Calculated properties

1. Ag1 Dy3 Ge1 S7 (P6₃), antisite Ge on the Dy sublattice: HSE06 hybrid DFT (remark: further charges may be stable; 4f levels left out) transition level ε(0/-) measured from the VBM 0.58 eV, transition level ε(0/-) measured down from the CBM 2.34 eV
2. corundum (Al₂O₃), native aluminum interstitial (Alᵢ): r2SCAN with HSE06 band edges (remark: further charges may be stable) transition level ε(3+/+) measured from the VBM 6.71 eV, transition level ε(3+/+) measured down from the CBM 1.39 eV
3. magnesite (MgCO₃) (R3̄c), substitutional fluorine impurity at the oxygen site (F_O): DD-RSH-CAM transition level ε(+/0) measured from the VBM 5.99 eV, transition level ε(+/0) measured down from the CBM 4.15 eV, transition level ε(0/-) measured from the VBM 7.16 eV, transition level ε(0/-) measured down from the CBM 2.98 eV
4. antimonselite (Sb₂Se₃), native antimony interstitial (Sbᵢ): r2SCAN+rVV10 with HSE06 band edges transition level ε(3+/+) measured from the VBM 0.58 eV, transition level ε(3+/+) measured down from the CBM 0.83 eV, transition level ε(+/-) measured from the VBM 0.97 eV, transition level ε(+/-) measured down from the CBM 0.44 eV
5. triclinic Bi₂S₆O₂₁ (P1̄), substitutional magnesium impurity at the bismuth site (Mg_Bi), site 2i at 0.34 0.41 0.72: r2SCAN+rVV10 with HSE06 band edges (remark: further charges may be stable) transition level ε(0/-) measured from the VBM 1.99 eV, transition level ε(0/-) measured down from the CBM 4.03 eV
6. rhombohedral CdIn₄As₄Se (R3m), selenium-site vacancy (V_Se): r2SCAN+rVV10 with HSE06 band edges transition level ε(2+/0) measured from the VBM 0.07 eV, transition level ε(2+/0) measured down from the CBM 0.37 eV
7. hexagonal MoS₂ (P6₃/mmc), substitutional chlorine impurity at the sulfur site (Cl_S): HSE06 hybrid DFT (remark: further charges may be stable; The perfect crystal gains by a distortion that a defect or a carrier set off in another calculation, so it is probably unstable at 0 K, and these numbers are for the undistorted form) transition level ε(+/0) measured from the VBM 1.00 eV, transition level ε(+/0) measured down from the CBM 0.74 eV
8. monoclinic Pd(NO₃)₂ (P2₁/c), substitutional carbon impurity at the oxygen site (C_O), site 4e at 0.33 0.19 0.96: HSE06 hybrid DFT transition level ε(+/0) measured from the VBM 0.32 eV, transition level ε(+/0) measured down from the CBM 3.22 eV, transition level ε(0/-) measured from the VBM 2.14 eV, transition level ε(0/-) measured down from the CBM 1.40 eV